First-principles data

| compound | case | functional | remark | shortest bond length Cu-Cu [Å] | longest bond length Cu-Cu [Å] | bond length Cu-Cl (to the adsorbate) [Å] |
|---|---|---|---|---|---|---|
| pristine copper (111) substrate | surface Cu atom (bonded to 9 Cu, and to Cl of the adsorbate; level with the adsorbate-free surface's top heavy atom; one of 6 alike) beside the adsorbed product of the step MoO2Cl* → MoO2* + Cl* (earlier: MoO2Cl2 dissociates at its bond to Cl), adsorbed at an areal density of 1.14/nm² | r2SCAN+rVV10 | the product may have lower forms | 2.47 | 2.63 | 2.34 |